Simulation summary

DFT-r2SCAN gives Ti on Hf's site next to interstitial Li in monoclinic HfO2 (space group P21/c) (charge +1) a QTAIM charge of a single O atom 2.9 Å away from the defect centre of -1.32 e, a QTAIM charge of a single Hf atom 3.0 Å away from the defect centre of 2.65 e, a QTAIM charge of a single O atom 3.0 Å away from the defect centre of -1.31 e, a QTAIM charge of a single Hf atom 3.3 Å away from the defect centre of 2.66 e, a QTAIM charge of a single Hf atom 3.4 Å away from the defect centre of 2.63 e and a QTAIM charge of a single Hf atom 3.6 Å away from the defect centre of 2.66 e.
r2SCAN on r2SCAN+rVV10 geometries predicts that an O atom (in C3H6O2; bonded to C, and to Si of the surface) of reacted EtCOOH (turned into C4H9O2 (with CH3 from the slab, on Si)) on amorphous SiO2 (OSiMe3: 2.1 nm⁻², OH: 2.1 nm⁻²) (coverage 0.69 per nm²) (remark: one small patch, and a learned potential made the glass; the surface is metastable, as it has a lower form; other products may be lower) has an initial-state Bader charge of O (no core hole) of -1.40 e, a Bader charge on O in the core-hole state, including the charge of the hole of -0.80 e and a Bader electrons gained by the adsorbate upon core-hole creation (overestimates the charge transfer) of 0.31.